DFT results

Q: What does r2SCAN meta-GGA give for ZrCu2 (I4/mmm)?
A: The states at the Fermi level is 0.37 per eV per atom.

Q: What does r2SCAN meta-GGA give for La10Ga3Te3 (P-62m)?
A: The states at the Fermi level is 0.83 per eV per atom.

Q: What does r2SCAN meta-GGA give for CuZn (Pnma)?
A: The states at the Fermi level is 0.28 per eV per atom.

Q: What does r2SCAN meta-GGA give for LaTaVGe2 (I-4m2)?
A: The states at the Fermi level is 0.47 per eV per atom.